We ran r²SCAN on an O atom (bonded to 1 In, 1 Ga and 1 Zn; 3.68 Å from the defect) at interstitial H (charge -1; as H on metal; nearest metals In at 1.8 Å, Zn at 2.7 Å, Zn at 2.7 Å, Ga at 2.9 Å and Ga at 3.3 Å) in underdense amorphous InGaZnO4 of density 5.24 g/cm³ (remark: such values missed their lab check; a learned potential made the glass; usually not the lowest form at this charge) and found that its ¹⁷O quadrupole coupling constant (C_Q) is 5.53 MHz and its asymmetry η_Q of the quadrupole coupling tensor is 0.55.